Calculated properties

According to DFT (PBEsol), a substitutional lanthanum impurity at the cerium site (LaCe) in MgCu2-type Ni₂Ce (on 1 of 8 sublattice sites) has a lattice constant a of 7.084 Å, an average distance from the dopant site to its 16 nearest neighbors of 2.998 Å and a ΔV/V (per-atom volumes) of 0.959 %.